First-principles data

Within VASP (PBE), Ge with an initial Ga concentration of 4×10²⁰ cm⁻³ to a depth of 60 nm and a bulk P concentration of 1×10¹⁷ cm⁻³ after 0.03 s of diffusion at 800 °C is found to have an active dopant at the surface of 36.6 10¹⁹ cm⁻³. Within r2SCAN solubility by mass action in a pair-diffusion simulation, Si:P (30 nm, 1×10²¹ cm⁻³) on Si:B (1×10¹⁸ cm⁻³) annealed 0.012 s at 1250 °C with interstitial ratio C_I/C_I* = 0.4 is found to have an active dopant at the surface of 30.8 10¹⁹ cm⁻³.